r2SCAN ΔSCF on r2SCAN+rVV10 geometries run on (2×2)-O_fcc/Ir(111) at θ_O = 0.25, surface Ir atom (bonded to 9 Ir, and to O of the adsorbate; 1.2 Å below the adsorbate-free surface's top heavy atom) beside intact adsorbed MeOH, 0.98 nm⁻² coverage finished: core-level Ir 4f7/2 binding energy (from the Fermi level, calibrated to one measured line) = 60.47 eV, core-level Ir 4f7/2 binding-energy shift (relative to the substrate's own line) = -0.34 eV, initial-state part of the Ir 4f7/2 shift (relative to the substrate's own line) = -0.36 eV, final-state (screening) part of the Ir 4f7/2 shift (relative to the substrate's own line) = 0.02 eV